First-principles data

crystal; system; theory; remark; segregation energy relative to the most stable site in bulk Cu (negative = favourable) [eV]
C diffusion along the Σ11 (113)[1-10] symmetric tilt grain boundary in fcc Cu; -; DFT (PBEsol); the same calculation in r2SCAN missed its lab check; -0.79
In diffusion along the coincidence interface of Cu(111) with Si-terminated 3C-SiC(111); matched at 13:9 surface cells, rotated by 13.9°, SiC strained by -1.4% and -1.4%; DFT (PBEsol); "the same calculation in r2SCAN missed its lab check; an idealized interface"; -0.05